With r2SCAN+rVV10, we obtain for a free-standing (100) film of 6 cation layers cut from polar orthorhombic (Pca21) ZrO2 (polar axis c, 1×2 cell, bare, doped with 1 Hf for Zr per 51 Å² cell, dopants in the outermost cation layer) (remark: not checked against measurements; the doped film is only metastable) a solution energy (taking up monoclinic HfO2 and giving off monoclinic ZrO2) of 0.112 eV per Hf and a doping-induced change in the vacuum level difference (dopant-side surface minus opposite surface) of 0.05 eV.